Calculated properties

| crystal | system | functional | remark | result |
|---|---|---|---|---|
| gaseous SnH3(hmds) | name: (bis(trimethylsilyl)amido)trihydridotin | r²SCAN-D4//ωB97X-D3(BJ) | not checked against measurements | IP_vert 8.05 eV; IP_ad 7.64 eV; adiabatic electron affinity (EA_a) 0.31 eV; VDE of the anion 1.93 eV |
| gaseous P(NEtMe)2(OH) | name: bis(ethylmethylamino)(hydroxy)phosphine | ωB97M-V//ωB97X-D3(BJ) | not checked against measurements | IP_vert 7.86 eV; IP_ad 7.18 eV |
| gaseous GeMe3(NHMe) | name: trimethyl(methylamino)germane | CCSD(T)//ωB97X-D3(BJ) | not checked against measurements | IP_vert 8.43 eV; IP_ad 7.80 eV |
| gaseous SnMe3(SMe) | name: (methanethiolato)trimethyltin | CCSD(T)//ωB97X-D3(BJ) | not checked against measurements | IP_vert 8.45 eV; IP_ad 8.14 eV |
| gaseous Sn(allyl)Cl3 | name: (allyl)trichlorotin | CCSD(T)//ωB97X-D3(BJ) | not checked against measurements | IP_vert 9.88 eV; IP_ad 9.21 eV; vertical first electron affinity 0.43 eV; adiabatic EA with the anion optimized to a complex of weakly interacting fragments 1.95 eV; anion vertical detachment energy (anion consists of loosely bound fragments) 4.64 eV |
| gaseous Mn(iPr-amd)2 | name: bis(N,N'-diisopropylacetamidinato)manganese | r²SCAN-D4//ωB97X-D3(BJ) | not checked against measurements | IP_vert 6.26 eV; IP_ad 5.63 eV |
| gaseous W(CO)4(NMe3) | name: tetracarbonyl(trimethylamine)tungsten | r²SCAN-D4//ωB97X-D3(BJ) | not checked against measurements | IP_vert 7.42 eV; AIE (cation rearranges) 7.25 eV; vertical first electron affinity 0.93 eV; adiabatic electron affinity (EA_a) 1.42 eV; VDE of the anion 1.69 eV |
| gaseous MoI4 | name: molybdenum tetraiodide | CCSD(T)//ωB97X-D3(BJ) | not checked against measurements; this method's vertical and adiabatic electronic energies are in an impossible order, so at least one is poor | IP_vert 7.70 eV; IP_ad 7.84 eV |
| gaseous MoF5(hmds) | name: (bis(trimethylsilyl)amido)pentafluoromolybdenum | r²SCAN-D4//ωB97X-D3(BJ) | not checked against measurements | IP_vert 9.52 eV; vertical first electron affinity 2.40 eV; adiabatic electron affinity (EA_a) 3.15 eV; VDE of the anion 3.48 eV |
| gaseous CrO2H(OiPr) | name: hydrido(isopropoxo)dioxochromium | CCSD(T)//ωB97X-D3(BJ) | not checked against measurements; spin-contaminated | IP_vert 11.48 eV |